Simulation summary

DFT-r2SCAN predicts that Ga2La5 in No. 72 has an energy of formation of -0.4 eV per atom.
DFT-r2SCAN gives AlLaF6 in No. 166 an energy of formation of -4.1 eV per atom.
DFT-r2SCAN predicts that In3AgBa2Ge4 in No. 115 has an energy of formation of -0.4 eV per atom.
DFT-r2SCAN gives AlZn2Au5 in No. 55 an energy of formation of -0.2 eV per atom.
DFT-r2SCAN gives Ti5TaZn4 in P4/mmm an energy of formation of -0.2 eV per atom.
DFT-r2SCAN predicts that La3AlGe in C2/m has an energy of formation of -0.6 eV per atom.
DFT-r2SCAN gives ZnAuRu in No. 129 an energy of formation of -0.1 eV per atom.
DFT-r2SCAN gives BiY6As2P3 in No. 12 an energy of formation of -1.7 eV per atom.
r²SCAN+rVV10 predicts that GaLa3Br3 in No. 221 has an energy of formation of -1.6 eV per atom.
DFT-r2SCAN predicts that YAg2Zn10 in Fmmm has an energy of formation of -0.2 eV per atom.
DFT-r2SCAN predicts that AlPd24Y8 in No. 221 has an energy of formation of -0.9 eV per atom.
DFT-r2SCAN predicts that CePaSe2 in R-3m has an energy of formation of -1.7 eV per atom.
DFT-r2SCAN predicts that half-Heusler PbAuHo has an energy of formation of -0.8 eV per atom.
DFT-r2SCAN gives Ir9FeW2 in No. 123 an energy of formation of -0.3 eV per atom.
r²SCAN+rVV10 predicts that BiPm2Cs3S6 in No. 12 has an energy of formation of -1.7 eV per atom.
DFT-r2SCAN gives SnInNb4C2 in No. 187 an energy of formation of -0.5 eV per atom.